Simulation summary

Task: estimate the RPBE on rescaled r²SCAN geometries result for He at a vacancy trap on the Ru sublattice of ruthenium dioxide in P4_2/mnm (remark: not checked against measurements; run without spin, though r2SCAN would give the crystal moments).
Answer: log10 of the vacancy-to-host-atom ratio at which half of the helium is trapped at 100 °C -21.9, log10 of the vacancy-to-host-atom ratio at which half of the helium is trapped at 400 °C -12.3 and log10 of the vacancy-to-host-atom ratio at which half of the helium is trapped at 800 °C -7.9